Computed values

Compound & Symmetry & Case & Theory & Remark & Result \\
\hline
rhodium boride Rh$_2$B & Pnma, orthorhombic & r2SCAN structure, axes b < a < c & PBEsol & - & ballistic conductance per area (across the (111) plane) 0.619 ×10¹⁵ S/m² \\
freestanding HfO$_2$ membrane with (100) faces and 6 cation layers, derived from the monoclinic P21/c polymorph & - & with 1 × (3 O replaced by 2 N) on each face per 27 Å² cell & r2SCAN+rVV10 & not checked against measurements & mean bond length of N bound to 4 cations (at the face with the lower vacuum level) 2.10 Å; mean Bader charge of N bound to 4 cations (at the face with the lower vacuum level) -1.66 e; mean bond length of O bound to 2 cations (at the face with the lower vacuum level) 2.01 Å; mean Bader charge of O bound to 2 cations (at the face with the lower vacuum level) -1.29 e; mean bond length of O bound to 4 cations (at the face with the lower vacuum level) 2.22 Å; mean Bader charge of O bound to 4 cations (at the face with the lower vacuum level) -1.38 e \\
cyclo[C(O)CCCHCHCHCHCH](ads) → CCCHCHCHCHCHCO(ads) on Cu(111) & - & - & r2SCAN+rVV10//rev-vdW-DF2 & the same calculation in rev-vdW-DF2 missed its lab check; a lower path, on which other bonds change too, may exist & activation barrier from the adsorbed reactant 1.48 eV \\
Zr$_9$Pt$_{11}$ intermetallic & I4/m, tetragonal & r2SCAN structure & PBEsol + Boltzmann transport with a constant mean free path & the same calculation in r2SCAN missed its lab check; the mean Hall coefficient's sign depends on the scattering that is assumed & ordinary weak-field Hall coefficient at 295 K (negative if electron-like) (field along a) -0.986 ×10⁻¹⁰ m³/C; ordinary weak-field Hall coefficient at 295 K (negative if electron-like) (field along c) -1.42 ×10⁻¹⁰ m³/C; ordinary weak-field Hall coefficient at 295 K (negative if electron-like) (averaged over directions) -1.13 ×10⁻¹⁰ m³/C \\
the gas-phase reaction BiCl2(NHtBu) → BiCl2 + NHtBu & - & - & a collision-limit estimate on PBE0-D3(BJ) & not checked against measurements & log10 of an upper bound on the high-pressure rate constant in s⁻¹ (200 °C) -3.6; log10 of an upper bound on the high-pressure rate constant in s⁻¹ (300 °C) 0.5; log10 of an upper bound on the high-pressure rate constant in s⁻¹ (400 °C) 3.4 \\
TaSi2 & P6222 & Ge on Si's site at the stacking fault on (0001), with a shift of 1/6[2-1-10] & RPBE on r2SCAN geometries & not checked against measurements & segregation energy (on the site nearest the fault plane, negative if bound) -0.043 eV; segregation energy (on the lowest site near the fault, negative if bound) -0.079 eV \\
amorphous SiO2 with 4.1 OH per nm² & - & bis(cyclopentadienyl)cobalt adsorbed, 1.45 nm² cell & transition-state theory on rev-vdW-DF2//r2SCAN+rVV10 & not checked against measurements; one patch of a glass that a learned potential made; the slab has a lower form & Arrhenius activation energy of molecular desorption (250 °C) 0.69 eV; log10 of the rate constant of molecular desorption in s⁻¹ (150 °C) 8.8; log10 of the rate constant of molecular desorption in s⁻¹ (250 °C) 10.4; log10 of the rate constant of molecular desorption in s⁻¹ (350 °C) 11.4; log10 of the rate constant of molecular desorption in s⁻¹ (450 °C) 12.2 \\
pristine W(110) & - & reaction Ru(tmm)(CO)3 → Ru(tmm)(CO)2* + CO* (Ru(tmm)(CO)3 = tricarbonyl(trimethylenemethane)ruthenium) at a full inhibitor layer of acetic acid (bound by AcOH → C2H3O2* + ½ H2; 7.4 per nm²), less one molecule per cell,, 1.48 nm² cell & r2SCAN+rVV10 & not checked against measurements; the inhibitors move aside, over an unknown barrier & reaction energy (from the separated reactants to the adsorbed products) -0.33 eV \\
SiCl$_2$OH* → SiClOH* + Cl* on the Si-terminated tetragonal MoSi$_2$(112) surface & - & - & rev-vdW-DF2 & not checked against measurements & reaction energy (each species adsorbed separately) -0.22 eV \\
solid W(NtBu)2(py)2Cl2 & - & molecular crystal, space group Pna21, 4 formula units per primitive cell & rev-vdW-DF2 & - & mean W-Cl bond length 2.425 Å; mean W-N bond length 2.095 Å; shortest intermolecular Cl-H contact 2.61 Å; shortest intermolecular C-H contact 2.70 Å; shortest intermolecular H-H contact 2.15 Å \\
F-decorated O vacancy near the interface of amorphous HfO$_2$ on amorphous InGa$_3$Zn$_2$O$_8$ & - & 2.5 Å into the amorphous InGa3Zn2O8 from interface 1 & HSE06 & one site in one model; shallow levels aren't counted & stable charge across the gap of amorphous InGa3Zn2O8 1 e \\
gaseous MoFCl3 & - & name: trichlorofluoromolybdenum & ωB97X-D3(BJ) & - & zero-point energy 0.161 eV; lowest harmonic wavenumber 92 cm-1; highest harmonic wavenumber 704 cm-1 \\
aqueous conversion of [Mn(NH2OH)(H2O)5]²⁺ (octahedral, sextet, ligand bound by 1 O on N, protonated at amine N) to [Mn(NH2OH)(H2O)5]²⁺ (octahedral, sextet, ligand bound by 1 O on NH, protonated at coordinated O on N) & - & ligand, in any protonation state: hydroxylamine & LC-ωPBE-D3(BJ)/SMD//B3LYP-D4 with no outer waters & not checked against measurements & standard Gibbs energy change at 25 °C 12.3 kJ/mol \\
clean (101) surface of anatase TiO$_2$ & - & ligand transfer O* + NbF5 → O-NbF4* + F*, which hands F to a top Ti atom (originally bonded to 5 O), 1.55 nm² cell & r2SCAN+rVV10 & not checked against measurements; a higher saddle may lie on the way & activation barrier (from the adsorbed state) 0.43 eV; transition-state energy (relative to the separated reactants) -1.69 eV; reverse barrier 0.19 eV \\
solid Ga2(OtBu)6 & - & molecular crystal, space group P-1, 1 formula unit per primitive cell, hypothetical packing copied from the In analogue, an ordered model of a disordered crystal & r2SCAN+rVV10//rev-vdW-DF2 & the same calculation in rev-vdW-DF2 missed its lab check on differences between like compounds; melting and decomposition are ignored & log10 of the vapor pressure in Pa (25 °C) -6.5; log10 of the vapor pressure in Pa (125 °C) -0.3; log10 of the vapor pressure in Pa (175 °C) 1.7; log10 of the vapor pressure in Pa (225 °C) 3.4; sublimation temperature at a vapor pressure of 1 Torr 459 K \\
Rh & Fm-3m & jump of one solute Hf atom into a neighboring Rh vacancy, 2.69 Å jump with fractional vector 0, 0.5, 0.5 & r2SCAN + a wind-force scattering model & this method missed its lab check; its sign is often wrong in transition metals & electron-wind coefficient K, the wind's effective charge times the resistivity (negative if pushed along the electron flow) (current along the jump) 65 μΩ cm \\